Computed values

the reaction H2O* + I* → HI* + OH* on Si-terminated tetragonal WSi2(112) by harmonic transition-state theory on r2SCAN+rVV10//rev-vdW-DF2 (remark: the same calculation in rev-vdW-DF2 missed its lab check on barriers) => log10 of the backward rate constant in s⁻¹ (300 °C, per site at unit coverages) 13.0
CH<sub>3</sub>N* -> CH<sub>3</sub>* + N* on γ-TiAl(110) with Al termination by harmonic transition-state theory on r2SCAN+rVV10//rev-vdW-DF2 (remark: the same calculation in rev-vdW-DF2 missed its lab check on barriers; a lower minimum than the products' lies just after the saddle; the slab's lower magnetic state isn't used) => log10 of the backward rate constant in s⁻¹ (300 °C, per site at unit coverages) -3.5
the reaction Al(acac)(CH3)2* → Al(CH3)2* + acac* on Al/Ir-terminated IrAl(110), acac: acetylacetonate by harmonic transition-state theory on r2SCAN+rVV10//rev-vdW-DF2 (remark: the same calculation in rev-vdW-DF2 missed its lab check on barriers; the saddle has no imaginary mode on a rigid slab; the barrier may be far too high, as the path may not begin at the reactant's lowest pose; DFT didn't follow the whole path) => log10 of the backward rate constant in s⁻¹ (300 °C, per site at unit coverages) 6.4, log10 of the reaction probability per collision from the gas (300 °C) -0.1
conversion of Al(N(CH3)2)2 and RuCl2(CO)3 into Al(N(CH3)2)2Cl and RuCl(CO)3 (all adsorbed) on the aluminum-terminated (100) face of RuAl by harmonic transition-state theory on RPBE//rev-vdW-DF2 (remark: close to its periodic image, so may depend on the cell's size; a lower path, on which other bonds change too, may exist) => log10 of the backward rate constant in s⁻¹ (300 °C, per site at unit coverages) 2.5
reaction SiCl2I2* → SiCl2I* + I* on Si-terminated ZrSi2(021) (axes c < a < b) by harmonic transition-state theory on RPBE//rev-vdW-DF2 (remark: the saddle is mainly another motion than the bond's breaking) => log10 of the backward rate constant in s⁻¹ (300 °C, per site at unit coverages) -0.3, log10 of the reaction probability per collision from the gas (300 °C) -7.9
SiCl<sub>3</sub>N(CH<sub>3</sub>)<sub>2</sub>* → SiCl<sub>2</sub>N(CH<sub>3</sub>)<sub>2</sub>* + Cl* on the Si-terminated CoSi<sub>2</sub>(111) surface by harmonic transition-state theory on RPBE//rev-vdW-DF2 => log10 of the backward rate constant in s⁻¹ (300 °C, per site at unit coverages) -3.7, log10 of the reaction probability per collision from the gas (300 °C) -21.4
reaction AlH(CH<sub>3</sub>)<sub>2</sub>Br* + TiBr<sub>3</sub>* → Al(CH<sub>3</sub>)<sub>2</sub>Br* + TiHBr<sub>3</sub>* on the Al-terminated Al<sub>3</sub>Ti(110) surface by harmonic transition-state theory on rev-vdW-DF2 (remark: this method missed its lab check on barriers; an adsorbate has partly split; the path may rise further; only an estimate, as no saddle converged; further bonds break past the saddle) => log10 of the backward rate constant in s⁻¹ (300 °C, per site at unit coverages) 5.5
reaction Si3H8* → SiH3SiHSiH3* + H* on Ru/Si-terminated CsCl-type RuSi(110) precovered with 1.2 dmbd per nm², 1.7 nm² cell, dmbd: 2,3-dimethylbutadiene by harmonic transition-state theory on rev-vdW-DF2 (remark: this method missed its lab check on clean surfaces' barriers; a bond is so stretched that an adsorbate may be little more than its pieces; an adsorbed state may be short-lived; the surface itself rearranges) => log10 of the backward rate constant in s⁻¹ (300 °C, per site at unit coverages) 9.5
Si<sub>2</sub>H<sub>6</sub>(a) → SiH<sub>3</sub>SiH<sub>2</sub>(a) + H(a) on the Ru(0001) surface with a preadsorbed silicon density of 11.8 atoms/nm², slab area 1.02 × 10⁻¹⁴ cm² per cell by harmonic transition-state theory on r2SCAN+rVV10//rev-vdW-DF2 (remark: the same calculation in rev-vdW-DF2 missed its lab check on clean surfaces' barriers; the surface itself rearranges; the layer rearranges into a lower form than its reference; the layer has a lower arrangement that the search missed) => log10 of the backward rate constant in s⁻¹ (300 °C, per site at unit coverages) -3.8
reaction Ir(EtCp)(cod)* → Ir(cyclo[CCH2CH2CHCHCH2CH2CH])(EtCp)* + H* on Si-terminated IrSi(011) (axes b < a < c), cod: 1,5-cyclooctadiene by harmonic transition-state theory on RPBE//rev-vdW-DF2 (remark: the barrier may be too low, as DFT didn't follow the whole path; the barrier may be far too high, as the path may not begin at the reactant's lowest pose) => log10 of the backward rate constant in s⁻¹ (300 °C, per site at unit coverages) 10.3, log10 of the reaction probability per collision from the gas (300 °C) -12.3
fragmentation of adsorbed SiH<sub>3</sub>Cl into adsorbed SiH<sub>2</sub>Cl and one hydrogen adatom on the Si-terminated (111) face of C54 TiSi<sub>2</sub> precovered with titanium at an areal density of 17.6 atoms/nm², slab area 1.36 × 10⁻¹⁴ cm² per cell by harmonic transition-state theory on r2SCAN+rVV10//rev-vdW-DF2 (remark: the same calculation in rev-vdW-DF2 missed its lab check on clean surfaces' barriers; the program warned about an electronic state; an adsorbed state may be short-lived; the path may rise further; only an estimate, as no saddle converged; may be too fast, as any rise to the separated fragments isn't counted; a reactant or product has no intact minimum; further bonds break past the saddle) => log10 of the backward rate constant in s⁻¹ (300 °C, per site at unit coverages) -14.5
the reaction NbCl4* → NbCl3* + Cl* on Si-terminated NbSi2(10-12) by harmonic transition-state theory on r2SCAN+rVV10//rev-vdW-DF2 (remark: the same calculation in rev-vdW-DF2 missed its lab check on barriers; the surface itself rearranges; the saddle is mainly another motion than the bond's breaking) => log10 of the backward rate constant in s⁻¹ (300 °C, per site at unit coverages) 2.7
dissociation of adsorbed Rh(cyclo[CCHCHCHCH])(C<sub>2</sub>H<sub>4</sub>)<sub>2</sub> into Rh(C<sub>2</sub>H<sub>4</sub>)<sub>2</sub>* and cyclo[CCHCHCHCH]* on Rh(211) by harmonic transition-state theory on RPBE//rev-vdW-DF2 (remark: a pose with a barely broken bond is lower; no saddle, and the path may rise further) => log10 of the backward rate constant in s⁻¹ (300 °C, per site at unit coverages) 7.3
the reaction HCl* → Cl* + H* on Al-terminated θ-CuAl2(001) precovered with 9.6 Cl per nm², 1.46 nm² cell by harmonic transition-state theory on rev-vdW-DF2 (remark: this method missed its lab check on clean surfaces' barriers; the surface itself rearranges; an adsorbed state may be short-lived; the layer has a lower arrangement that the search missed; may include a further rebuilding of the surface) => log10 of the backward rate constant in s⁻¹ (300 °C, per site at unit coverages) -0.3
bond cleavage in Mo(NH)(PF<sub>3</sub>)<sub>3</sub>* yielding MoN(PF<sub>3</sub>)<sub>3</sub>* and H* on the Mo/N-terminated (001) facet of β-phase Mo<sub>2</sub>N by harmonic transition-state theory on RPBE//rev-vdW-DF2 (remark: the program warned about an electronic state) => log10 of the backward rate constant in s⁻¹ (300 °C, per site at unit coverages) 6.8
Al–I bond-breaking step Al[MeC(NMe)2]I2* → Al[MeC(NMe)2]I* + I* on CoAl(110) (mixed Al/Co termination), Me-amd: N,N'-dimethylacetamidinate by harmonic transition-state theory on rev-vdW-DF2 (remark: this method missed its lab check on barriers; a bond is so stretched that an adsorbate may be little more than its pieces) => log10 of the backward rate constant in s⁻¹ (300 °C, per site at unit coverages) 8.5
AlHF(a) → AlH(a) + F(a) on the Ir(111) facet by harmonic transition-state theory on RPBE//rev-vdW-DF2 => log10 of the backward rate constant in s⁻¹ (300 °C, per site at unit coverages) 11.3
transfer of one hydrogen atom from CH<sub>3</sub>C(CH<sub>3</sub>)NC* to the surface, leaving CH<sub>3</sub>C(CH<sub>2</sub>)NC*, on Ni/Si-terminated NiSi(111) with Si preadsorbed at an areal density of 13.0 nm⁻², slab area 1.16 × 10⁻¹⁴ cm² per cell by harmonic transition-state theory on RPBE//rev-vdW-DF2 (remark: the surface itself rearranges) => log10 of the backward rate constant in s⁻¹ (300 °C, per site at unit coverages) 3.3
the reaction MoCl5* + H* → MoCl4* + HCl* on Si-terminated Mo5Si3(110) by harmonic transition-state theory on rev-vdW-DF2 (remark: this method missed its lab check on barriers; a bond is so stretched that an adsorbate may be little more than its pieces; only an estimate, as no saddle converged; further bonds break past the saddle) => log10 of the backward rate constant in s⁻¹ (300 °C, per site at unit coverages) 0.0
SiCl(CH<sub>3</sub>)<sub>2</sub>(a) → Si(CH<sub>3</sub>)<sub>2</sub>(a) + Cl(a) on the Mo(110) facet by harmonic transition-state theory on optB88-vdW//rev-vdW-DF2 (remark: the same calculation in rev-vdW-DF2 missed its lab check on barriers; no saddle was found on the path; a reactant or product has no intact minimum) => log10 of the backward rate constant in s⁻¹ (300 °C, per site at unit coverages) 6.6
the reaction Rh(C2H5)F5* → RhF5* + C2H5* on Al/Rh-terminated RhAl(110) by harmonic transition-state theory on r2SCAN+rVV10//rev-vdW-DF2 (remark: the same calculation in rev-vdW-DF2 missed its lab check on barriers; no saddle, as the path falls straight to the products; a reactant or product has no intact minimum; further bonds break past the saddle) => log10 of the backward rate constant in s⁻¹ (300 °C, per site at unit coverages) -7.2
decomposition of SiH<sub>3</sub>Cl* to SiH<sub>2</sub>Cl* + H* over silicon-terminated tetragonal MoSi<sub>2</sub>(112) with preadsorbed fluorine (14.5 atoms/nm²), slab area 1.24 × 10⁻¹⁴ cm² per cell by harmonic transition-state theory on rev-vdW-DF2 (remark: this method missed its lab check on clean surfaces' barriers; the surface itself rearranges; the layer rearranges into a higher form than its reference, and a lower one may exist; the layer has a lower arrangement that the search missed; may include a further rebuilding of the surface) => log10 of the backward rate constant in s⁻¹ (300 °C, per site at unit coverages) 1.5
reaction Ti(N(CH3)2)2* + H* → Ti(N(CH3)2)* + HN(CH3)2* on Si-terminated TiSi(210) (axes b < c < a) by harmonic transition-state theory on r2SCAN+rVV10//rev-vdW-DF2 (remark: the same calculation in rev-vdW-DF2 missed its lab check on barriers; only an estimate, as no saddle converged) => log10 of the backward rate constant in s⁻¹ (300 °C, per site at unit coverages) 7.0
the reaction CNH* → NH* + C* on Si-terminated TaSi2(10-12) by harmonic transition-state theory on rev-vdW-DF2 (remark: this method missed its lab check on barriers; the surface itself rearranges; the barrier may be far too high, as the path may not begin at the reactant's lowest pose) => log10 of the backward rate constant in s⁻¹ (300 °C, per site at unit coverages) -1.2
scission of surface-bound BN into adsorbed B and N on the Si-terminated (011) plane of PtSi (Miller indices referred to axes with b < a < c) by harmonic transition-state theory on r2SCAN+rVV10//rev-vdW-DF2 (remark: the same calculation in rev-vdW-DF2 missed its lab check on barriers; the surface itself rearranges; a lower minimum than the products' lies just after the saddle; the barrier may be far too high, as the path may not begin at the reactant's lowest pose) => log10 of the backward rate constant in s⁻¹ (300 °C, per site at unit coverages) 7.4
breakdown of COH already adsorbed on Co/Si-terminated CoSi(100) into OH* and adsorbed C by harmonic transition-state theory on rev-vdW-DF2 (remark: this method missed its lab check on barriers; the surface itself rearranges) => log10 of the backward rate constant in s⁻¹ (300 °C, per site at unit coverages) 0.5
breakdown of CHCC already adsorbed on Al/Sc-terminated Al<sub>3</sub>Sc(111) into CHC* and adsorbed C by harmonic transition-state theory on RPBE//rev-vdW-DF2 (remark: an adsorbed atom has sunk below the surface; a much lower path may exist) => log10 of the backward rate constant in s⁻¹ (300 °C, per site at unit coverages) 3.2